First-principles data

1. ClPrTe (P4/nmm, No. 129): r2SCAN+rVV10 density 6.09 g/cm³, energy above competing phases -16 meV/atom